Calculated properties

At the r2SCAN level, an In atom (neighbours O at 2.04, 2.17, 2.20 and 2.42 Å; H at 1.79 Å; nearest metal Zn at 3.03 Å; 1.79 Å from the defect) at interstitial H (charge -1; as H on metal; nearest metals In at 1.8 Å, In at 2.8 Å, Ga at 3.0 Å, Zn at 3.2 Å and In at 3.3 Å) in a-InGaZnO4 at a low density of 5.24 g/cm³ (remark: such values missed their lab check, which had only other elements; a learned potential made the glass; usually not the lowest form at this charge; includes a lasting rearrangement of the glass) shows a ¹¹⁵In nuclear quadrupole coupling constant (C_Q) of -441 MHz and a quadrupolar asymmetry parameter η_Q of 0.26.